DFT results

Q: What does r²SCAN+rVV10 give for CsAl(NH2)4 (space group P4/n)?
A: The electron effective mass is 0.41 m_e.

Task: estimate the r²SCAN+U result for ZnCoGe2O6 (space group P21/c).
Answer: ΔE to next VB (same spin) 0.01 eV

Q: What does r²SCAN with spin–orbit coupling give for C$_{10}$H$_6$N$_4$O$_4$S$_2$ (space group No. 14)?
A: The valence-band spin splitting Δ$_v$ is 0.00 meV, the valence-band spin-splitting coefficient α is 0.00 eV Å, the conduction band spin-splitting energy is 0.00 meV and the spin-splitting coefficient α$_{CB}$ is 0.00 eV Å.

Task: estimate the r²SCAN+rVV10 result for C$_8$H$_{10}$FeN$_4$O$_6$S$_2$ (space group No. 2).
Answer: C$_{24}$ -12.6 GPa, C$_{25}$ 3.0 GPa, C$_{26}$ -8.4 GPa, C$_{34}$ -13.0 GPa, C$_{35}$ -6.8 GPa and C$_{36}$ -0.2 GPa

Task: estimate the r2SCAN result for MgAu$_2$Sn (space group No. 63).
Answer: imaginary part of the interband dielectric function at 3 eV 6.8 and imaginary part of the interband dielectric function at 5 eV 3.4

Q: What does r²SCAN+U give for Sr$_3$NiInO$_6$ (space group No. 15)?
A: The V$_{zz}$(Ni) is -6.38 ×10²¹ V/m², the Ni-site field-gradient asymmetry parameter is 0.25, the Ni quadrupolar coupling magnitude is 25.0 MHz, the highest zero-field quadrupole resonance frequency of the Ni nuclei is 12.6 MHz, the V$_{zz}$(In) is -11.9 ×10²¹ V/m² and the In-site field-gradient asymmetry parameter is 0.23.

Q: What does r2SCAN give for Ca$_2$Ni$_3$IrP$_4$ (space group No. 115)?
A: The total magnetic moment per atom is 0.00 μB/atom.

Q: What does r2SCAN give for Ti$_4$C$_2$BiSb (space group No. 187)?
A: The imaginary part of the interband dielectric function at 0.5 eV is 54, the imaginary part of the interband dielectric function at 0.75 eV is 39, the imaginary part of the interband dielectric function at 1 eV is 36, the imaginary part of the interband dielectric function at 1.25 eV is 23, the imaginary part of the interband dielectric function at 1.5 eV is 21 and the imaginary part of the interband dielectric function at 2 eV is 17.